Task: estimate the r2SCAN result for La2NI (P63/mmc, No. 194).
Answer: ρ_calc 6.82 g/cm³, E_compound − E_competing phases 19 meV atom⁻¹, cohesive energy 4.95 eV/atom and total DOS at the Fermi energy 0.26 per eV per atom

In the lab, BeAl2O4 (Pnma) shows a density of 3.7 g/cm³.
Task: estimate the r2SCAN result for chrysoberyl (beryllium aluminium oxide).
Answer: ρ_calc 3.71 g/cm³, E_compound − E_competing phases -17 meV atom⁻¹ and cohesive energy 6.42 eV/atom

Q: What does r2SCAN give for Nd5Ga2 (C2/c, No. 15)?
A: The ρ_calc is 6.51 g/cm³, the E_compound − E_competing phases is 35 meV atom⁻¹ and the total DOS at the Fermi energy is 0.82 per eV per atom.

Task: estimate the r2SCAN result for MoOF3 (Cmcm).
Answer: ρ_calc 4.39 g/cm³, E_compound − E_competing phases -22 meV atom⁻¹ and cohesive energy 4.81 eV/atom

Task: estimate the r2SCAN result for Ba2In7Ge (P-4m2).
Answer: ρ_calc 6.45 g/cm³, E_compound − E_competing phases 23 meV atom⁻¹, cohesive energy 2.95 eV/atom and total DOS at the Fermi energy 0.26 per eV per atom

Task: estimate the r2SCAN result for ScPd3Sn (Pnma).
Answer: ρ_calc 9.50 g/cm³, E_compound − E_competing phases 2 meV atom⁻¹, cohesive energy 4.73 eV/atom and total DOS at the Fermi energy 0.42 per eV per atom

Task: estimate the r2SCAN result for La2GaP (Cmcm, No. 63).
Answer: ρ_calc 5.48 g/cm³, E_compound − E_competing phases 11 meV atom⁻¹, cohesive energy 4.77 eV/atom and total DOS at the Fermi energy 0.55 per eV per atom

Q: What does r2SCAN+rVV10 give for Sc5Sb4Te (C2/m)?
A: The ρ_calc is 5.54 g/cm³, the E_compound − E_competing phases is 4 meV atom⁻¹, the cohesive energy is 4.67 eV/atom and the total DOS at the Fermi energy is 0.26 per eV per atom.